First-principles data

Task: estimate the r2SCAN meta-GGA result for Nb2CN (11-20) (No. 156) (8.1-Å-thick slab).
Answer: density of states within about 0.2 eV of the Fermi level 0.490 states/eV per atom

Q: What does WC give for the (100) surface of TiRuO4 (Cmmm) (9.7 Å film)?
A: The density of states within about 0.2 eV of the Fermi level is 0.768 states/eV per atom.

Q: What does DFT-LDA give for the (0001) surface of Mg3Sn (P63/mmc) (10.3 Å film)?
A: The density of states within about 0.2 eV of the Fermi level is 0.343 states/eV per atom.

Task: estimate the revPBE+D3(BJ) result for AgSe (110) (No. 216) (19.0-Å-thick slab).
Answer: density of states within about 0.2 eV of the Fermi level 0.939 states/eV per atom